Computed values

Formula; Symmetry; Case; Functional; Remark; Result
AlBNAs; #160; -; r2SCAN meta-GGA; -; mean atomic volume 12.9 Å³ per atom
PdAuIn4Sb4; #21; -; DFT (PBEsol); -; "mass per unit volume 8.526 g/cm^3; avg. NN distance rNN 2.790 Å; a 6.366 Å; lattice parameter b 11.83 Å; c-axis length 6.465 Å; average In-site bond length (4 nearest neighbors) 2.939 Å"
AlGaN2; #51; -; SevenNet-l3i5 (machine-learned potential); doubtful: it includes the strain energy of another functional's geometry; heat of formation -0.51 eV per atom
WTiMoS6; -; sheet, -0.5% uniaxial strain in its plane, at right angles to a shortest lattice vector; GFN1-xTB (tight binding); doubtful: the gap is so narrow that the bands may be crossed or inverted; theoretical minimum direct band gap 0.120 eV